Calculated properties

1. HfTiSi2 [Pmc21], -1% uniaxial strain along [010]: MACE-MPA-0 (machine-learned potential) mean atomic volume 16 Å3/atom
2. MnS₂ (manganese disulfide) [No. 205]: SevenNet-l3i5 (machine-learned potential) mean atomic volume 14 Å3/atom
3. TaWMo2Si8 [I-4m2], +1% biaxial strain in the (001) plane: CHGNet 0.3.0 (machine-learned potential) mean atomic volume 14 Å3/atom
4. Zr₂N₂O [No. 11], biaxially strained by +1.5% in the (001) plane: PET-MAD-S 1.6 (machine-learned potential) mean atomic volume 13 Å3/atom